{"formula": "gas-phase dissociation BMe2(AsH3) → BMe2 + AsH3", "xc": "ωB97M-V//ωB97X-D3(BJ)", "remark": "not checked against measurements; the neutral has a lower form", "energy required to break the bond at T = 0 K [eV]": 0.43}
{"formula": "V_O in a-In-Ga-Zn-O (In:Ga:Zn = 5:1:3)", "case": "mean over samples", "xc": "HISS", "remark": "a learned potential made the glass; not checked against measurements", "Em (long-range, from the deepest site), q = +2 [eV]": 1.54}
{"formula": "gaseous Pt(acac)2", "case": "acac: acetylacetonato", "xc": "ωB97M-V//PBE0-D3(BJ)", "spin multiplicity of the ground state": 1}
{"formula": "dissociation of adsorbed AlI into adsorbed Al and I on the Al-terminated Al3Ta(110) surface", "xc": "r²SCAN+rVV10//rev-vdW-DF2", "remark": "the same calculation in rev-vdW-DF2 missed its lab check; the saddle has no imaginary mode on a rigid slab", "ETS relative to the gas-phase reactant [eV]": -1.92}
{"formula": "TiCl4 adsorbed on H-terminated Ge(100)-(2×1) with one H per dimer atom", "case": "adsorbed as the whole molecule, 0.78 per square nanometre", "xc": "ωB97M-V//r²SCAN+rVV10", "remark": "not checked against measurements", "electronic adsorption energy ΔE_ads, exothermic negative [eV]": -0.53}
{"formula": "single gas-phase pair of neutral Li and Ge atoms", "case": "spin-polarized (unrestricted), lowest state found", "xc": "scalar-relativistic r²SCAN", "number of unpaired electrons (nα − nβ) at r = 1.3 Å": 1, "number of unpaired electrons (nα − nβ) at r = 1.4 Å": 1, "number of unpaired electrons (nα − nβ) at r = 1.5 Å": 3, "number of unpaired electrons (nα − nβ) at r = 1.6 Å": 3, "number of unpaired electrons (nα − nβ) at r = 1.8 Å": 3, "number of unpaired electrons (nα − nβ) at r = 2 Å": 3}
{"formula": "hexagonal VN", "sg": "P-6m2", "case": "Co diffusion by exchange with a vacancy, at a V lattice site with a paired V vacancy, rich limits bounded by the pure elements or by spontaneously forming vacancies, no competing compounds included", "xc": "RPBE on r²SCAN geometries", "remark": "the same calculation in r2SCAN missed its lab check; diffusion in real samples may be far faster", "diffusion activation energy at the equilibrium vacancy concentration under V-rich conditions [eV]": 5.89, "diffusion activation energy at the equilibrium vacancy concentration under N-rich conditions [eV]": 3.94}
{"formula": "aqueous Ge(OH)3-OSiH3 + H3PO4 reaction (Ge–O cleavage, SiGe oxide cluster model)", "case": "3 added explicit waters, c(etchant) = 1 mol/L, along the associative path", "xc": "ωB97M-V/C-PCM//B3LYP-D4", "remark": "this method missed its lab check; in ωB97M-V/SMD it lies below a neighboring minimum, so is no barrier from that side", "Gibbs free energy of TS3 (Ge-O bond cleavage) relative to the separated reactants at 25 °C [kJ mol⁻¹]": 29.3}
{"formula": "La-doped HfO2/SiO2/Si(001)", "case": "mean line of the regular O atoms inside the amorphous SiO2 on the channel's upper face in a stack", "xc": "r²SCAN ΔSCF on HSE06 geometries", "remark": "one small model of the interface", "O 1s core-electron binding energy (CEBE) from the Si VBM, anchored to one measured line [eV]": 532.43}
{"formula": "aqueous [Bi(C2H6O7P2)(H2O)6]⁺", "case": "dodecahedral, singlet, ligand bound by 2 phosphoryl O, protonated at alcohol O and phosphoryl O ×2; ligand, in any protonation state: 1-hydroxyethane-1,1-diphosphonate", "xc": "ωB97M-V/SMD//B3LYP-D4 with 12 explicit outer waters", "total IAO charge on the outer water molecules [e]": 0.46}
{"formula": "Si2N2O", "sg": "Cmc21", "case": "C on N's site next to interstitial H, charge -1, spin 1/2, about C1 symmetry, nucleus: O with 2 Si at 1.60 to 1.64 Å, 2.34 Å from the atom with the most spin", "xc": "r²SCAN on HSE06 geometries", "remark": "this charge is never the stable one; in a test radical the isotropic part was over 25% off the all-electron value", "a_iso(¹⁷O) [MHz]": -45.6, "¹⁷O dipolar hyperfine coupling T (A∥ = a_iso + 2T) [MHz]": -8.26}
{"formula": "a-In-Zn-O (cation ratio In:Zn = 2:1)", "case": "O atom (bonded to 1 In and 3 Zn; 3.28 Å from the defect) at an O vacancy (charge 0; the missing O was bonded to 2 In and 2 Zn; nearest metals In at 1.7 Å, Zn at 2.2 Å, In at 2.4 Å, Zn at 2.6 Å and Zn at 3.3 Å)", "xc": "HSE06 on r²SCAN geometries", "remark": "such values missed their lab check; a learned potential made the glass", "¹⁷O quadrupolar coupling constant C_Q [MHz]": -2.79}
{"formula": "β-Si3N4", "sg": "P6_3/m", "case": "Sb_N, charge -1, spin 1/2, on the N site with 3 Si at a mean 1.74 Å, about Cs symmetry, nucleus: Si with 4 N at 1.68 to 1.75 Å, 3.1 Å from the atom with the most spin, mean of 2 alike", "xc": "r²SCAN on HSE06 geometries", "remark": "this charge is never the stable one; the isotropic part lacks core polarization", "²⁹Si a_iso [MHz]": -109, "anisotropic ²⁹Si hyperfine constant b (A∥ = a + 2b) [MHz]": -5.77}
{"formula": "EtOH adsorbed on fluorinated β-Ga2O3(010), with 2.9 terminal F and 8.7 bridging F per nm²", "case": "adsorbed as the whole molecule, 0.73 per square nanometre", "xc": "rev-vdW-DF2//r²SCAN+rVV10", "remark": "not checked against measurements; the surface is metastable, as it has a lower form", "electronic adsorption energy ΔE_ads, exothermic negative [eV]": -1.69}
{"formula": "AlN", "case": "C_i, spin-polarized, total moment 1 μB at charge state +1 and 2 μB at charge state 0", "xc": "DD-r²SCAN", "remark": "the spin is unsure; such values missed their lab check", "Franck–Condon relaxation energy in charge state +1 after a vertical transition from charge state 0 [eV]": 1.16, "HR factor, q = +1, starting at the q = 0 geometry": 18, "ħω_eff, charge state q = +1, along the +1/0 configuration coordinate [meV]": 59, "Franck–Condon relaxation energy in charge state 0 after a vertical transition from charge state +1 [eV]": 1.07, "HR factor, q = 0, starting at the q = +1 geometry": 15, "ħω_eff, charge state q = 0, along the +1/0 configuration coordinate [meV]": 63}
{"formula": "amorphous HfO2 with 6.7 OH per nm²", "case": "surface O atom (bonded to H and Hf, and to Ga of the adsorbate; donating an H bond to O; 1.3 Å below the adsorbate-free surface's top heavy atom) beside intact adsorbed GaEt3, coverage 0.84 per nm²", "xc": "PBEsol ΔSCF on r²SCAN+rVV10 geometries", "remark": "its lab check passed, but had no case like this; one small patch, and a learned potential made the glass", "O 1s core-level binding energy (CLBE, from the surface's pre-adsorption vacuum level, aligned to one measured peak) [eV]": 535.62, "O 1s chemical shift referenced to the substrate's own O 1s line [eV]": 1.11}
{"formula": "otherwise H-covered Si(001)-2×1, with one Ga atom in the nearest like top site that isn't bonded to the site", "case": "reaction SiHCl3(g) → SiHCl2* + Cl* (dissociative adsorption) at the two atoms of one dimer (bare Si and bare Si), no H on Ga, 2.36 nm² cell", "xc": "r²SCAN+rVV10", "remark": "this method missed its lab check on barriers", "surface reaction barrier from the adsorbed reactant, E_act [eV]": 0.25, "energy of the transition state above the separated reactants [eV]": -0.23, "ΔE‡_rev [eV]": 2.21, "overall barrier height, largest energy difference between any state and a later, higher one [eV]": 0.25}
{"formula": "bare Cu(111) versus methylated amorphous SiO2 (SiOCH model) with 2.8 Si-CH3 per nm² and 1.4 OH per nm²", "case": "initial uptake of bis(ethylcyclopentadienyl)ruthenium after the inhibitor methanesulfonic acid (100 Pa; a layer with a one-molecule gap in each cell wherever it stays, which leaves SiOCH with none), 10 Pa precursor partial pressure", "xc": "transition-state theory on rev-vdW-DF2//r²SCAN+rVV10 (no better than guessing on published processes)", "remark": "this method missed its lab check on sticking probabilities; first steps on ideal surfaces, not a film's selectivity; one patch of a glass that a learned potential made; the limits are for a further step that takes 1 s or no time; the slab may have a lower form; this approach missed its lab check on selectivity; uptake on Cu(111) is rough; uptake on SiOCH may be too high", "lower limit of log_10[R_uptake(Cu(111))/R_uptake(SiOCH)] at 150 °C": 1.9, "upper limit of the common logarithm of the uptake rate on Cu(111) divided by that on SiOCH, 150 °C": 4.9}
{"formula": "the gas-phase dissociation TaCl4(SMe)⁺ → TaCl3(SMe) + Cl⁺", "xc": "ωB97M-V//ωB97X-D3(BJ)", "remark": "not checked against measurements", "0 K dissociation energy [eV]": 7.76}
{"formula": "clean TiN(100)", "case": "reaction MoCl5 → MoCl4* + Cl* at a full inhibitor layer of aniline (bound by aniline → C6H6N* + ½ H2; 4.5 per nm²), less one molecule per cell,, in-plane cell area 1.78 nm², pressure of the gas 10 Pa", "xc": "transition-state theory on r²SCAN+rVV10", "remark": "not checked against measurements; from a constrained structure, not a true saddle; the top may be a constrained point on the way into the layer; with estimated vibrations", "log kb (base 10, backward reaction, s⁻¹) at 400 °C": -9.3, "log10 γ (γ = reaction probability per collision) at 400 °C": 0.0}
{"formula": "a-InGaZnO (In:Ga:Zn = 3:1:1)", "case": "O atom (bonded to 3 In and 1 Ga; 2.94 Å from the defect) at an O vacancy holding one H (charge -1; as H on metal; the missing O was bonded to 2 In and 1 Ga; nearest metals Ga at 1.9 Å, In at 2.2 Å, In at 2.5 Å, In at 3.5 Å and In at 3.7 Å)", "xc": "DFT (r2SCAN)", "remark": "such values missed their lab check; a learned potential made the glass; it may ionize in a larger cell; metals trap two of the electrons, and in HSE06 such forms are almost never as stable as charge +1", "¹⁷O quadrupolar coupling constant C_Q [MHz]": -2.07, "EFG tensor asymmetry": 0.45}
{"formula": "HfCp2Cl2 adsorbed on bare Co(0001)", "case": "adsorbed as the whole molecule, 1.19 per square nanometre", "xc": "r²SCAN+rVV10", "remark": "this method missed its lab check", "electronic adsorption energy ΔE_ads, exothermic negative [eV]": -1.62}
{"formula": "isolated nitrogen adatom on an unsupported 2H-MoS2 monolayer", "xc": "r²SCAN+rVV10", "remark": "the same atoms are lower as another defect; such values missed their lab check", "ε(+/0) − Ev [eV]": 0.17, "Ec − ε(+/0) [eV]": 1.60, "ε(+1/0) vs. vacuum [eV]": -5.99, "ε(0/-) − Ev [eV]": 1.24, "Ec − ε(0/-) [eV]": 0.52, "ε(0/-1) vs. vacuum [eV]": -4.92}
{"formula": "gaseous SnCl4(SMe2)", "case": "name: tetrachloro(dimethyl sulfide)tin", "xc": "binary-encounter-Bethe (BEB) theory on Hartree-Fock orbitals with an ωB97M-V threshold", "remark": "not checked against measurements", "total electron-impact ionization cross section at the peak [Å²]": 24.0, "energy of the electron-impact ionisation cross-section maximum [eV]": 70}
{"formula": "CH3N adsorbate on Al3Ti(110), Al-terminated", "xc": "rev-vdW-DF2", "closest N(ads)–Al(surf) contact [Å]": 1.87, "closest N(ads)–Ti(surf) contact [Å]": 2.25, "d_C–H of the adsorbed species [Å]": 1.10, "d_C–N of the adsorbed species [Å]": 1.48}
{"formula": "tetragonal rutile SnO2", "case": "Ce_Sn, at the chemical-potential limit giving the lowest formation energy, Δμ(Ce) = -5.6 eV, Δμ(Sn) = -0.04 eV (elemental references)", "xc": "r²SCAN with HSE06 band edges", "remark": "not checked against measurements", "energy of formation for net charge 0 with the electron chemical potential at the VBM [eV]": 1.48, "defect formation energy E^f for a mid-gap Fermi level [eV]": 1.48}
{"formula": "tetragonal GeO2", "case": "Mo_Ge, ground-state configuration in each charge state", "xc": "DD-r²SCAN", "remark": "the supercell may bias an open shell's anisotropy; not checked against measurements", "lowest eigenvalue of the elastic dipole tensor in charge state 0 (positive for lattice expansion) [eV]": 8.7, "intermediate eigenvalue of the elastic dipole tensor in charge state 0 (positive for lattice expansion) [eV]": 11.9, "largest principal value of the elastic dipole tensor in charge state 0 (positive for lattice expansion) [eV]": 17.7}
{"formula": "single gas-phase pair of neutral N and Pb atoms", "case": "lowest-lying state found, measured from the free-atom dissociation limit", "xc": "scalar-relativistic r²SCAN", "remark": "not checked against measurements", "pair interaction energy at an interatomic distance of 0.2 Å [eV]": 9045.6, "pair interaction energy at an interatomic distance of 0.25 Å [eV]": 5634.7, "pair interaction energy at an interatomic distance of 0.3 Å [eV]": 3669.7, "pair interaction energy at an interatomic distance of 0.35 Å [eV]": 2478.7, "pair interaction energy at an interatomic distance of 0.4 Å [eV]": 1739.4, "pair interaction energy at an interatomic distance of 0.45 Å [eV]": 1257.3}
{"formula": "Ag at the Σ5 (210)[001] symmetric tilt grain boundary in fcc Cu", "case": "substituting for Cu 2.6 Å from the boundary plane, one solute atom per 0.86 nm²", "xc": "DFT (r2SCAN)", "remark": "this method missed its lab check", "E_seg relative to a substitutional site in bulk Cu (negative if bound) [eV]": -0.06}
{"formula": "Cl⁻ formation from gaseous SnCl3(NSi2H6) by electron-induced ion-pair dissociation, leaving SnCl2(NSi2H6)⁺", "xc": "r²SCAN-D4//ωB97X-D3(BJ)", "remark": "not checked against measurements", "thermochemical threshold Eth(0 K) [eV]": 7.97}
{"formula": "gas-phase dissociative electron attachment e⁻ + SiH2(OtBu) → SiH2 + OtBu⁻", "xc": "r²SCAN-D4//ωB97X-D3(BJ)", "remark": "not checked against measurements", "thermochemical threshold Eth(0 K) [eV]": 2.20}
{"formula": "TiO2 in the rutile structure with Ga on 2 of the Ti sites and 1 O site left vacant in 8 formula units", "case": "coherent epitaxial (110) film on IrO2, most stable of the arrangements tested, P1 structure", "xc": "DFT (LDA)", "remark": "not checked against measurements; for one orientation of the dopants", "energy cost of straining the stress-free cell [meV per formula unit]": 111.5, "average in-plane stress σ_avg (> 0 for tension) [GPa]": 7.1, "in-plane film strain due to the basal lattice mismatch (positive if tensile) [%]": -2.42, "in-plane epitaxial strain applied through c (positive for tension) [%]": 6.58}